First-principles data

- bare, unpassivated (0001) surface of the α polymorph of Al2O3, surface O atom (bonded to 3 Al, and to Zn of the adsorbate; 0.1 Å below the adsorbate-free surface's top heavy atom; one of 2 alike) beside reacted ZnMe2 (split into CH3Zn (on O) and CH3 (on Al)), coverage 0.73 per nm²: r2SCAN+rVV10 (remark: other products may be lower) shortest O–Al bond length 1.83 angstrom, longest O–Al bond length 1.97 angstrom, substrate–adsorbate bond distance d(O–Zn) 2.01 angstrom